Task: estimate the GGA-PBEsol result for a single Zn adatom at an A step (with a square microfacet) of Rh(111).
Answer: first-neighbor distance to Rh at the foot of the step 2.53 Å, Bader charge at the foot of the step 0.35 e and absolute Hirshfeld spin moment at the foot of the step 0.00 μB